PBEsol ΔSCF on r2SCAN+rVV10 geometries predicts that a surface Al atom (bonded to 4 O, and to O of the adsorbate; 2.4 Å below the adsorbate-free surface's top heavy atom) beside intact adsorbed H2O on bare amorphous Al2O3 (coverage 0.90 per nm²) (remark: one small patch, and a learned potential made the glass; its calibration, in a metal, may not carry over; at best metastable, as a reacted form is lower) has an Al 2p3/2 core-level binding energy (CLBE, from the surface's pre-adsorption vacuum level, aligned to one measured peak) of 80.12 eV.
RPBE ΔSCF on r2SCAN+rVV10 geometries gives an Al atom (bonded to 3 Cl, and to O of the surface) of intact adsorbed AlCl3 on Ru(0001), with a quarter layer of O in hcp hollows (2×2) (coverage 0.99 per nm²) (remark: its lab check passed, but had no case like this; its calibration, in a metal, may not carry over) an EB(Al 2p3/2) (EF = 0, calibrated to one experimental line) of 74.34 eV.
RPBE ΔSCF on r2SCAN+rVV10 geometries predicts that a surface Al atom (bonded to 6 Ni and 4 Al, and to As of the adsorbate; level with the adsorbate-free surface's top heavy atom; one of 2 alike) beside reacted AsH3 (split into AsH (on Al and Ni) and 2 × H (on Ni)) on bare NiAl(110) (coverage 1.08 per nm²) (remark: its lab check passed, but had no case like this; its calibration, in a metal, may not carry over; other products may be lower) has an EB(Al 2p3/2) (EF = 0, calibrated to one experimental line) of 72.72 eV.
RPBE ΔSCF on r2SCAN+rVV10 geometries predicts that a surface Al atom (bonded to 6 Ru and 4 Al, and to C of the adsorbate; level with the adsorbate-free surface's top heavy atom) beside intact adsorbed CH2 on clean (110) surface of RuAl (surface coverage 1.00 nm⁻²) (remark: its lab check passed, but had no case like this; its calibration, in a metal, may not carry over) has an EB(Al 2p3/2) (EF = 0, calibrated to one experimental line) of 72.28 eV.
PBEsol ΔSCF on r2SCAN+rVV10 geometries predicts that an Al atom (in C2H6Al; bonded to 2 C, and to 4 W of the surface) of reacted AlMe2Cl (split into C2H6Al (on W) and Cl (on W)) on bare W(110) slab (surface coverage 0.88 nm⁻²) (remark: its lab check passed, but had no case like this; its calibration, in a metal, may not carry over; other products may be lower) has an EB(Al 2p3/2) (EF = 0, calibrated to one experimental line) of 72.31 eV.
PBEsol ΔSCF on r2SCAN+rVV10 geometries predicts that a surface Al atom (bonded to 3 N, and to O of the adsorbate; 0.1 Å below the adsorbate-free surface's top heavy atom) beside intact adsorbed MeOH on clean (10-10) surface of AlN (surface coverage 1.08 nm⁻²) (remark: its lab check passed, but had no case like this; its calibration, in a metal, may not carry over; at best metastable, as a reacted form is lower) has an Al 2p3/2 core-level binding energy (CLBE, from the surface's pre-adsorption vacuum level, aligned to one measured peak) of 78.09 eV.
r2SCAN ΔSCF on r2SCAN+rVV10 geometries predicts that an Al atom (in C2H6AlO; bonded to O and C, and to 2 O of the surface) of the adsorbed product of the step O-AlEt2* + H2O → O-AlEt(OH)* + C2H6 (earlier: AlEt3 monomer binds at O-H and loses Et as C2H6) on hydroxylated α-cristobalite SiO2(101) (single silanols, 4.9 OH/nm²) (surface coverage 0.61 nm⁻²) (remark: its lab check passed, but had no case like this; its calibration, in a metal, may not carry over; the product may have lower forms) has an Al 2p3/2 core-level binding energy (CLBE, from the surface's pre-adsorption vacuum level, aligned to one measured peak) of 79.53 eV.
PBEsol ΔSCF on r2SCAN+rVV10 geometries gives a surface Al atom (bonded to 6 Al, and to Cl and Zr of the adsorbate; 0.3 Å above the adsorbate-free surface's top heavy atom; one of 2 alike) beside intact adsorbed ZrCl4 on bare Al(111) slab (surface coverage 0.91 nm⁻²) (remark: its lab check passed, but had no case like this) an EB(Al 2p3/2) (EF = 0, calibrated to one experimental line) of 73.13 eV and a XPS chemical shift of Al 2p3/2 from the substrate component of 0.48 eV.
RPBE ΔSCF on r2SCAN+rVV10 geometries gives an Al atom (bonded to 3 C) of gaseous triisopropylaluminium (Al(iPr)3) (in the isolated-molecule limit) (remark: its lab check passed, but lacked some of these elements; its calibration, in a metal, may not carry over) an Al 2p3/2 BE (vs. E_vac, one-point calibration to experiment) of 78.63 eV.
PBEsol ΔSCF on r2SCAN+rVV10 geometries predicts that an Al atom (bonded to 3 C, and to O of the surface) of intact adsorbed AlEt3 on amorphous InGaZnO4 bearing 6.9 OH groups per square nanometer (surface coverage 0.86 nm⁻²) (remark: its lab check passed, but had no case like this; one small patch, and a learned potential made the glass; the surface is metastable, as it has a lower form; its calibration, in a metal, may not carry over; at best metastable, as a reacted form is lower) has an Al 2p3/2 core-level binding energy (CLBE, from the surface's pre-adsorption vacuum level, aligned to one measured peak) of 76.63 eV.
PBEsol ΔSCF on r2SCAN+rVV10 geometries gives an Al atom (in CH3Al; bonded to C, and to 4 Mo of the surface) of reacted AlHMe2 (split into CH3Al (on Mo), H (on Mo) and CH3 (on Mo)) on bare Mo(110) (coverage 0.89 per nm²) (remark: its lab check passed, but had no case like this; its calibration, in a metal, may not carry over; other products may be lower) an EB(Al 2p3/2) (EF = 0, calibrated to one experimental line) of 72.02 eV.